Computed values

Formula  Space group  Theory  Remark  Structural energy difference relative to the Fm-3m form [meV/atom]
ordered Ba0.5Sr0.5ZrO3  Amm2  LDA  doubtful: it includes the strain energy of another functional's geometry  -3.87
ZrS2  P21/c  GFN1-xTB (tight binding)  -  -81.25
tetragonal potassium hexachlorostannate  -  PBE  -  -6.52
ordered BaZr0.5Ti0.5O3  P4mm  WC  -  2.13
Pb2ZrNbO6  R3m  PBE  doubtful: it includes the strain energy of another functional's geometry  -11.57
anti-PbCl2-type rubidium sulfide  -  PBE  -  28.58
copper(I) telluride  Imm2  PBE  -  6.94